First-principles data

bare Mo(110), surface Mo atom (bonded to 10 Mo, and to Ti and Cl of the adsorbate; level with the adsorbate-free surface's top heavy atom; one of 3 alike) beside the adsorbed product of the step TiCl4 → TiCl3* + Cl*, coverage 0.89 per nm²; r2SCAN ΔSCF on r2SCAN+rVV10 geometries (remark: its lab check passed, but had no case like this; the product may have lower forms); Mo 3d5/2 BE (vs. E_F, one-point calibration to experiment): 227.66 eV; Mo 3d5/2 core-level shift with respect to the substrate line: -0.24 eV; Mo 3d5/2 BE shift from the substrate line (initial-state part only): -0.18 eV; relaxation contribution to the Mo 3d5/2 chemical shift with respect to the substrate peak: -0.06 eV